{"compound": "RbKTl2Br3Cl", "space_group": "Pm", "method": "PET-MAD-S 1.6 (machine-learned potential)", "shear modulus (VRH average) [GPa]": 6.99, "modulus of elasticity (Hill average) [GPa]": 18.37, "maximum zone-centre phonon frequency ω_max of the modelled cell [1/cm]": 122.7, "ΔE_mix vs. P2/m RbKTl2Cl4 and P2/m RbKTl2Br4 [meV per atom]": 3.884, "isotropic Poisson ratio (VRH)": 0.314, "longitudinal wave speed c_L in a polycrystal [km/s]": 2.386}
{"compound": "AuPdLaCa", "space_group": "F-43m, cubic", "method": "MACE-MPA-0 (machine-learned potential)", "shear modulus (VRH average) [GPa]": 18.78, "modulus of elasticity (Hill average) [GPa]": 50.72, "C11 [GPa]": 90.96, "C12 [GPa]": 39.37, "C44 [GPa]": 15.15, "isotropic Poisson ratio (VRH)": 0.351}
{"compound": "K3H2F", "space_group": "P-3m1", "method": "PET-MAD-S 1.6 (machine-learned potential)", "shear modulus (VRH average) [GPa]": 14.49, "modulus of elasticity (Hill average) [GPa]": 34.76, "C11 [GPa]": 37.94, "C12 [GPa]": 8.48, "C13 [GPa]": 11.70, "C33 [GPa]": 34.08}
{"compound": "AlCuTe2", "space_group": "Pm, monoclinic", "method": "PET-OMAD-S+D3(BJ) (machine-learned potential)", "remark": "doubtful", "shear modulus (VRH average) [GPa]": 22.12, "modulus of elasticity (Hill average) [GPa]": 56.16, "isotropic Poisson ratio (VRH)": 0.269}
{"compound": "Bi2Na3SbTe6", "space_group": "C2/m, monoclinic", "method": "PET-MAD-S 1.6 (machine-learned potential)", "shear modulus (VRH average) [GPa]": 17.34, "modulus of elasticity (Hill average) [GPa]": 43.35, "maximum zone-centre phonon frequency ω_max of the modelled cell [1/cm]": 144.3, "ΔE_mix vs. R-3m NaBiTe2 and R-3m NaSbTe2 [meV per atom]": 0.161, "isotropic Poisson ratio (VRH)": 0.250, "longitudinal wave speed c_L in a polycrystal [km/s]": 2.989}
{"compound": "ZrNaRbF6", "space_group": "P312, trigonal", "method": "PET-MAD-S 1.6 (machine-learned potential)", "shear modulus (VRH average) [GPa]": 10.17, "modulus of elasticity (Hill average) [GPa]": 26.65, "C11 [GPa]": 41.77, "C12 [GPa]": 23.75, "C13 [GPa]": 15.15, "C33 [GPa]": 27.70}
{"compound": "TaCs2SCl5", "space_group": "I4mm, tetragonal", "method": "PET-MAD-S 1.6+D3(BJ) (machine-learned potential)", "shear modulus (VRH average) [GPa]": 6.97, "modulus of elasticity (Hill average) [GPa]": 18.03, "C11 [GPa]": 28.98, "C12 [GPa]": 4.57, "C13 [GPa]": 11.58, "C33 [GPa]": 18.46}
{"compound": "Sn2CdPbTe4", "space_group": "P2/m, monoclinic", "method": "PBEsol", "shear modulus (VRH average) [GPa]": 21.72, "modulus of elasticity (Hill average) [GPa]": 56.58, "isotropic Poisson ratio (VRH)": 0.303, "longitudinal wave speed c_L in a polycrystal [km/s]": 3.257, "polycrystalline shear wave velocity [km/s]": 1.733, "Debye temperature from elastic constants [K]": 184.2}
{"compound": "TiNa3F7", "space_group": "R3m, rhombohedral", "method": "PET-MAD-S 1.6+D3(BJ) (machine-learned potential)", "shear modulus (VRH average) [GPa]": 14.76, "modulus of elasticity (Hill average) [GPa]": 40.19, "C11 [GPa]": 58.85, "C12 [GPa]": 39.98, "C13 [GPa]": 35.21, "C33 [GPa]": 108.6}
{"compound": "InAl4As3Bi2", "space_group": "Imm2, orthorhombic", "method": "PET-OMAD-S (machine-learned potential)", "shear modulus (VRH average) [GPa]": 25.79, "modulus of elasticity (Hill average) [GPa]": 66.47, "isotropic Poisson ratio (VRH)": 0.289, "longitudinal wave speed c_L in a polycrystal [km/s]": 4.060, "polycrystalline shear wave velocity [km/s]": 2.213, "Debye temperature from elastic constants [K]": 244.1}
{"compound": "Al2Ta3", "space_group": "P4/mbm, tetragonal", "method": "PET-MAD-S 1.6 (machine-learned potential)", "shear modulus (VRH average) [GPa]": 114.5, "modulus of elasticity (Hill average) [GPa]": 280.6, "C11 [GPa]": 312.5, "C12 [GPa]": 100.5, "C13 [GPa]": 113.7, "C33 [GPa]": 255.9}
{"compound": "PdZrSi", "space_group": "F-43m, cubic", "method": "PET-OMAD-S (machine-learned potential)", "shear modulus (VRH average) [GPa]": 53.28, "modulus of elasticity (Hill average) [GPa]": 141.7, "C11 [GPa]": 193.9, "C12 [GPa]": 111.2, "C44 [GPa]": 63.09, "isotropic Poisson ratio (VRH)": 0.330}
{"compound": "Rb4HClBr2", "space_group": "P2/m", "method": "PBEsol", "shear modulus (VRH average) [GPa]": 7.32, "modulus of elasticity (Hill average) [GPa]": 18.63, "isotropic Poisson ratio (VRH)": 0.272, "longitudinal wave speed c_L in a polycrystal [km/s]": 2.737, "polycrystalline shear wave velocity [km/s]": 1.531}
{"compound": "LiKRbP", "space_group": "P63mc, hexagonal", "method": "PET-OMat-S (machine-learned potential)", "shear modulus (VRH average) [GPa]": 6.70, "modulus of elasticity (Hill average) [GPa]": 16.40, "C11 [GPa]": 31.38, "C12 [GPa]": 13.66, "C13 [GPa]": 3.76, "C33 [GPa]": 7.96}
{"compound": "Mg2CdSeTe2", "space_group": "C222, orthorhombic", "method": "SevenNet-l3i5 (machine-learned potential)", "remark": "doubtful: the cell is unstable against strain in DFT", "shear modulus (VRH average) [GPa]": 12.91, "modulus of elasticity (Hill average) [GPa]": 35.26, "isotropic Poisson ratio (VRH)": 0.366, "longitudinal wave speed c_L in a polycrystal [km/s]": 3.586, "polycrystalline shear wave velocity [km/s]": 1.648, "Debye temperature from elastic constants [K]": 180.3}
{"compound": "Cd2CaSb2", "space_group": "P-3m1, trigonal", "method": "PET-OMAD-S (machine-learned potential)", "shear modulus (VRH average) [GPa]": 18.27, "modulus of elasticity (Hill average) [GPa]": 48.11, "C11 [GPa]": 82.18, "C12 [GPa]": 35.02, "C13 [GPa]": 24.12, "C33 [GPa]": 66.64}
{"compound": "HgRbTlTe", "space_group": "F-43m, cubic", "method": "SevenNet-0+D3(BJ) (machine-learned potential)", "shear modulus (VRH average) [GPa]": 4.89, "modulus of elasticity (Hill average) [GPa]": 13.74, "C11 [GPa]": 28.53, "C12 [GPa]": 21.80, "C44 [GPa]": 6.28, "isotropic Poisson ratio (VRH)": 0.405}
{"compound": "In5Sb3S3", "space_group": "Pmm2, orthorhombic", "method": "PBEsol", "shear modulus (VRH average) [GPa]": 11.31, "modulus of elasticity (Hill average) [GPa]": 29.50, "isotropic Poisson ratio (VRH)": 0.304, "longitudinal wave speed c_L in a polycrystal [km/s]": 2.899, "polycrystalline shear wave velocity [km/s]": 1.538, "Debye temperature from elastic constants [K]": 160.0}
{"compound": "CuScO2", "space_group": "C2/m", "method": "r2SCAN", "shear modulus (VRH average) [GPa]": 48.04, "modulus of elasticity (Hill average) [GPa]": 130.2, "maximum zone-centre phonon frequency ω_max of the modelled cell [1/cm]": 700.3, "isotropic Poisson ratio (VRH)": 0.355, "longitudinal wave speed c_L in a polycrystal [km/s]": 6.860, "polycrystalline shear wave velocity [km/s]": 3.250}
{"compound": "Sc2RuNi", "space_group": "Fm-3m", "method": "PET-OMat-S (machine-learned potential)", "shear modulus (VRH average) [GPa]": 51.41, "modulus of elasticity (Hill average) [GPa]": 135.4, "C11 [GPa]": 185.4, "C12 [GPa]": 91.73, "C44 [GPa]": 54.69, "isotropic Poisson ratio (VRH)": 0.317}
{"compound": "TiZr2HfO8", "space_group": "Cmm2, orthorhombic", "method": "r2SCAN", "shear modulus (VRH average) [GPa]": 106.6, "modulus of elasticity (Hill average) [GPa]": 275.9, "isotropic Poisson ratio (VRH)": 0.294, "longitudinal wave speed c_L in a polycrystal [km/s]": 7.723, "polycrystalline shear wave velocity [km/s]": 4.174}
{"compound": "PdTa5", "space_group": "P4/mmm, tetragonal", "method": "PET-OMat-S (machine-learned potential)", "shear modulus (VRH average) [GPa]": 48.99, "modulus of elasticity (Hill average) [GPa]": 135.2, "C11 [GPa]": 236.7, "C12 [GPa]": 180.6, "C13 [GPa]": 159.8, "C33 [GPa]": 226.9}
{"compound": "CsTe", "space_group": "Pbam, orthorhombic", "method": "PBEsol", "shear modulus (VRH average) [GPa]": 8.86, "modulus of elasticity (Hill average) [GPa]": 21.88, "isotropic Poisson ratio (VRH)": 0.235, "longitudinal wave speed c_L in a polycrystal [km/s]": 2.248, "polycrystalline shear wave velocity [km/s]": 1.323}
{"compound": "Ni4Co", "space_group": "Immm, orthorhombic", "method": "MEAM (force field)", "shear modulus (VRH average) [GPa]": 92.62, "modulus of elasticity (Hill average) [GPa]": 240.2, "isotropic Poisson ratio (VRH)": 0.297, "longitudinal wave speed c_L in a polycrystal [km/s]": 6.003, "polycrystalline shear wave velocity [km/s]": 3.227, "Debye temperature from elastic constants [K]": 482.8}
{"compound": "HgZnCd3Se3Te2", "space_group": "Cm, monoclinic", "method": "MACE-MPA-0+D3(BJ) (machine-learned potential)", "shear modulus (VRH average) [GPa]": 13.26, "modulus of elasticity (Hill average) [GPa]": 36.15, "maximum zone-centre phonon frequency ω_max of the modelled cell [1/cm]": 196.2, "ΔE_mix vs. Cm Cd3Zn2Se3Te2 and Cm Cd3Hg2Se3Te2 [meV per atom]": -1.789, "isotropic Poisson ratio (VRH)": 0.364, "longitudinal wave speed c_L in a polycrystal [km/s]": 3.188}
{"compound": "InAlAgLa", "space_group": "F-43m, cubic", "method": "MACE-MPA-0 (machine-learned potential)", "shear modulus (VRH average) [GPa]": 17.23, "modulus of elasticity (Hill average) [GPa]": 47.17, "C11 [GPa]": 81.02, "C12 [GPa]": 49.64, "C44 [GPa]": 18.33, "isotropic Poisson ratio (VRH)": 0.369}
{"compound": "Li2Ni3Ti", "space_group": "P4/mmm, tetragonal", "method": "PBEsol", "shear modulus (VRH average) [GPa]": 46.60, "modulus of elasticity (Hill average) [GPa]": 122.0, "C11 [GPa]": 146.6, "C12 [GPa]": 112.0, "C13 [GPa]": 68.32, "C33 [GPa]": 168.1}
{"compound": "TaCu3S3Te", "space_group": "R3m, rhombohedral", "method": "PET-MAD-S 1.6 (machine-learned potential)", "shear modulus (VRH average) [GPa]": 24.51, "modulus of elasticity (Hill average) [GPa]": 61.08, "C11 [GPa]": 67.03, "C12 [GPa]": 20.39, "C13 [GPa]": 29.51, "C33 [GPa]": 69.05}
{"compound": "ZnCu2SiSe2Te2", "space_group": "Fmm2, orthorhombic", "method": "PET-MAD-S 1.6+D3(BJ) (machine-learned potential)", "shear modulus (VRH average) [GPa]": 27.33, "modulus of elasticity (Hill average) [GPa]": 71.66, "maximum zone-centre phonon frequency ω_max of the modelled cell [1/cm]": 372.9, "isotropic Poisson ratio (VRH)": 0.311, "longitudinal wave speed c_L in a polycrystal [km/s]": 4.208, "polycrystalline shear wave velocity [km/s]": 2.204}
{"compound": "HgZn2PbSe2Te2", "space_group": "Cm, monoclinic", "method": "PET-OMat-S (machine-learned potential)", "shear modulus (VRH average) [GPa]": 9.41, "modulus of elasticity (Hill average) [GPa]": 24.98, "isotropic Poisson ratio (VRH)": 0.327, "longitudinal wave speed c_L in a polycrystal [km/s]": 2.399, "polycrystalline shear wave velocity [km/s]": 1.217, "Debye temperature from elastic constants [K]": 129.2}
{"compound": "SnSi3", "space_group": "P2/m", "method": "PBEsol", "shear modulus (VRH average) [GPa]": 43.05, "modulus of elasticity (Hill average) [GPa]": 108.0, "isotropic Poisson ratio (VRH)": 0.255, "Vickers hardness predicted by an empirical model [GPa]": 6.501, "longitudinal wave speed c_L in a polycrystal [km/s]": 6.009, "polycrystalline shear wave velocity [km/s]": 3.448}
{"compound": "GaPt2Ti2Sb", "space_group": "I-42d, tetragonal", "method": "PET-OMat-S (machine-learned potential)", "shear modulus (VRH average) [GPa]": 53.76, "modulus of elasticity (Hill average) [GPa]": 142.6, "C11 [GPa]": 190.1, "C12 [GPa]": 112.1, "C13 [GPa]": 110.7, "C33 [GPa]": 186.2}